Computed values

Calculations on Ti segregated at the Σ9 (114)[1-10] symmetric tilt grain boundary in fcc Ir (1 solute atom per 1.25 nm²) with PBEsol (remark: the same calculation in r2SCAN missed its lab check) yield a ΔE_seg for the most stable segregation site, bulk Ir substitutional reference (negative = attractive) of -0.44 eV.